First-principles data

When a 2D sheet of SnPtSe4 is calculated with r²SCAN, the ionisation energy is 5.83 eV.

We ran LDA on a 2D sheet of GeSb2S2Te2 (in-plane ε_xx = ε_yy = -1.6%) (remark: doubtful) and found that its ionisation energy is 6.36 eV.

We ran PBE+D3(BJ) on a 2D sheet of BeSiCSe (fixed BeSiCTe cell) (remark: doubtful) and found that its ionisation energy is 4.98 eV.

When a 2D sheet of SnSe (in-plane ε_xx = ε_yy = +1.5%) is calculated with PBE, the ionisation energy is 4.42 eV.

We ran r²SCAN on a sheet of Bi2InSbSe6 (remark: doubtful) and found that its ionisation energy is 5.70 eV.

When a sheet of SrSn3O4 is calculated with HSE06 (remark: doubtful), the ionisation energy is 5.88 eV.

We ran PW91 on a sheet of AlP and found that its ionisation energy is 5.38 eV.

When a 2D sheet of HfZrSnSe6 (in-plane ε_xx = ε_yy = +1.5%) is calculated with PBEsol, the ionisation energy is 5.87 eV.

When a 2D sheet of Ga2TeSe (in-plane ε_xx = ε_yy = +1%) is calculated with LDA (remark: doubtful), the ionisation energy is 5.77 eV.

When a 2D sheet of SnS (in-plane ε_xx = ε_yy = +1.5%) is calculated with LDA, the ionisation energy is 4.72 eV.

We ran r²SCAN on a 2D sheet of SnSeTe (remark: doubtful) and found that its ionisation energy is 5.70 eV.

When a sheet of WMoO6 (-2% biaxial strain in its plane) is calculated with LDA (remark: doubtful), the ionisation energy is 8.85 eV.

We ran LDA on a 2D sheet of Sb4Se3Te3 (in-plane ε_xx = ε_yy = +1.5%) and found that its ionisation energy is 5.28 eV.

We ran PBE on a 2D sheet of Al5Ga3Te4Se4 (in-plane ε_xx = ε_yy = -0.8%) (remark: doubtful) and found that its ionisation energy is 4.89 eV.

When a 2D sheet of ZrPb3S8 is calculated with HSE06, the ionisation energy is 7.21 eV.

When a 2D sheet of BiSbSe3 is calculated with r²SCAN, the ionisation energy is 5.81 eV.

When a 2D sheet of Zn2PBr (uniaxial Δa/a_0 = +1.5%, with a the shortest lattice vector) is calculated with HSE06@PBE (remark: doubtful), the ionisation energy is 4.80 eV.

We ran r²SCAN on a 2D sheet of As2S3 and found that its ionisation energy is 5.75 eV.

We ran HSE06@PBE on a 2D sheet of GeS and found that its ionisation energy is 5.57 eV.

When a 2D sheet of Hf3Se5S (in-plane ε_xx = ε_yy = +2.4%) is calculated with AM05, the ionisation energy is 5.84 eV.

When a sheet of PbI2 is calculated with PBE, the ionisation energy is 6.45 eV.

When a sheet of TiSnS4 (+3% biaxial strain in its plane) is calculated with revPBE, the ionisation energy is 6.55 eV.

When a 2D sheet of SnO (uniaxial Δa/a_0 = +4%, with a the shortest lattice vector) is calculated with PBE, the ionisation energy is 5.22 eV.

When a 2D sheet of CdF2 (in-plane ε_xx = ε_yy = +1%) is calculated with PW91, the ionisation energy is 8.84 eV.